First-principles data

LDA gives Cu2In2O2SSe [#99] (at the lattice parameters of Cu2Bi2O2SSe) a DOS near EF (about ±0.2 eV) of 0.317 states/eV per atom.

r2SCAN+rVV10 gives W2Ni [#140] a DOS near EF (about ±0.2 eV) of 0.973 states/eV per atom.

GGA-PBEsol predicts that CrSn4C5 [#156] has a DOS near EF (about ±0.2 eV) of 0.178 states/eV per atom, a spin polarization around the Fermi energy of 97.96 % and a highest spin magnetic moment among all atomic sites of 2.051 μB.

HSE gives Pt2CuZn [Fm-3m] a DOS near EF (about ±0.2 eV) of 0.119 states/eV per atom.

r²SCAN predicts that Pt2IrNiSi4 [#6] has a DOS near EF (about ±0.2 eV) of 0.232 states/eV per atom.

LDA gives InGa2 [#139] (under biaxial strain of +3% in the (001) plane) a DOS near EF (about ±0.2 eV) of 0.427 states/eV per atom and a ⟨vF⟩ of 13.01 10⁵ m/s.

HSE03 gives Ru7Co [#225] a DOS near EF (about ±0.2 eV) of 0.845 states/eV per atom, a second-order elastic constant C11 of 566.5 GPa and a second-order elastic constant C12 of 228.6 GPa.

vdW-DF2 predicts that Ti3Sn [Pm-3m] (+0.8% biaxial strain in the (001) plane) (remark: doubtful: the average over energy may be far from the value at the Fermi level itself, and can even change the other way) has a DOS near EF (about ±0.2 eV) of 1.659 states/eV per atom.

vdW-DF3-opt1 predicts that LaPtAlO6 [P312] (-1% biaxial strain in the (10-10) plane) has a DOS near EF (about ±0.2 eV) of 0.876 states/eV per atom.

MS-B86bl predicts that TaTiCo3Cu [#160] has a DOS near EF (about ±0.2 eV) of 1.092 states/eV per atom.

LDA predicts that Ni8N [Fm-3m] (+1% uniaxial strain along [001]) has a DOS near EF (about ±0.2 eV) of 1.424 states/eV per atom, a spin polarization around the Fermi energy of -36.94 % and a highest spin magnetic moment among all atomic sites of 0.568 μB.

v2-sregTM gives GdVO3 [#221] (at the lattice parameters of PrVO3) a DOS near EF (about ±0.2 eV) of 1.046 states/eV per atom and a spin polarization around the Fermi energy of 0.81 %.

PBEsol+SOC predicts that UPd5Al2 [#139] (under biaxial strain of +1.5% in the (110) plane) has a DOS near EF (about ±0.2 eV) of 1.061 states/eV per atom, a highest spin magnetic moment among all atomic sites of 1.636 μB and a magnitude of the largest atomic orbital magnetic moment of 2.913 μB.

LDA gives AlMoIrRh [#47] a DOS near EF (about ±0.2 eV) of 0.999 states/eV per atom and a ⟨vF⟩ of 3.283 10⁵ m/s.

LDA (VWN) predicts that Ta3Ag [#223] has a DOS near EF (about ±0.2 eV) of 1.416 states/eV per atom.

LDA predicts that Mn3Pd4In [I4/mmm] (remark: not the ground state) has a DOS near EF (about ±0.2 eV) of 0.560 states/eV per atom, a spin polarization around the Fermi energy of -43.30 % and a highest spin magnetic moment among all atomic sites of 3.670 μB.

HSE predicts that Ta2MoOs [#225] (at the lattice parameters of Ta2MoFe) has a DOS near EF (about ±0.2 eV) of 0.197 states/eV per atom and a ⟨vF⟩ of 4.102 10⁵ m/s.

GGA-PBEsol gives Ti2NbMn3 [#123] (-2.25% strain along the [001] axis, no transverse cell relaxation) a DOS near EF (about ±0.2 eV) of 0.858 states/eV per atom, an energy difference ΔE with respect to the unstrained lattice of 8.421 meV per atom and a uniaxial stress (tension positive) of -9.150 GPa.

r²SCAN gives CoAg4Cu3 [P3m1] (-1.5% biaxial strain in the (10-10) plane) a DOS near EF (about ±0.2 eV) of 0.382 states/eV per atom, a spin polarization around the Fermi energy of -28.73 %, a highest spin magnetic moment among all atomic sites of 2.046 μB, an energy difference ΔE with respect to the unstrained lattice of 3.050 meV per atom and a ⟨σ∥⟩ (tension positive) of -2.497 GPa.

BEEF-vdW gives PtRu [#166] a DOS near EF (about ±0.2 eV) of 1.518 states/eV per atom and a ⟨vF⟩ of 4.106 10⁵ m/s.

GGA-PBEsol gives HfPtNi4 [#216] (applied [001]–[110] shear of +3.38%) a DOS near EF (about ±0.2 eV) of 1.004 states/eV per atom, an energy difference ΔE with respect to the unstrained lattice of 4.983 meV per atom and a tangential stress of 3.841 GPa.

GGA-PBEsol gives Ta2VWN4 [#156] (under biaxial strain of -1.2% in the (0001) plane) a DOS near EF (about ±0.2 eV) of 0.240 states/eV per atom, an energy difference ΔE with respect to the unstrained lattice of 7.286 meV per atom and a ⟨σ∥⟩ (tension positive) of -9.755 GPa.

vdW-DF gives RhCoAl [#69] a DOS near EF (about ±0.2 eV) of 0.792 states/eV per atom, a spin polarization around the Fermi energy of -37.37 % and a highest spin magnetic moment among all atomic sites of 1.586 μB.

LAK predicts that ScPdSn [#189] (+1% strain applied along the [0001] axis) has a DOS near EF (about ±0.2 eV) of 0.301 states/eV per atom.